First-principles data

With r2SCAN+rVV10, we obtain for Hf₈Hg₅C₇ (space group #166) a magnetic moment of 0.00 μB/atom.